{"formula": "ordered NiGa0.75Al0.25", "sg": "P4/mmm", "xc": "r2SCAN meta-GGA", "electric field gradient Vzz at Al [×10²¹ V/m²]": 0.43, "Al quadrupolar asymmetry parameter ηQ": 0.00, "magnitude of the Al quadrupole coupling constant [MHz]": 1.53, "highest Al NQR frequency [MHz]": 0.460}
{"formula": "Ba3Sc2PuO9", "sg": "P-3m1", "xc": "r2SCAN+U", "electric field gradient Vzz at Sc [×10²¹ V/m²]": 0.44, "Sc quadrupolar asymmetry parameter ηQ": 0.00, "magnitude of the Sc quadrupole coupling constant [MHz]": 2.35, "highest Sc NQR frequency [MHz]": 0.503}
{"formula": "CaY2Rh3", "sg": "P4/mmm", "xc": "r2SCAN meta-GGA", "electric field gradient Vzz at Ca [×10²¹ V/m²]": -0.37, "Ca quadrupolar asymmetry parameter ηQ": 0.00, "magnitude of the Ca quadrupole coupling constant [MHz]": 0.367, "highest Ca NQR frequency [MHz]": 0.079, "electric field gradient Vzz at Y [×10²¹ V/m²]": 0.78, "Y quadrupolar asymmetry parameter ηQ": 0.00}
{"formula": "LaAuAsF", "sg": "P4/nmm", "xc": "r2SCAN meta-GGA", "electric field gradient Vzz at La [×10²¹ V/m²]": 5.17, "La quadrupolar asymmetry parameter ηQ": 0.00, "magnitude of the La quadrupole coupling constant [MHz]": 25.7, "highest La NQR frequency [MHz]": 5.52, "electric field gradient Vzz at As [×10²¹ V/m²]": 13.1, "As quadrupolar asymmetry parameter ηQ": 0.00}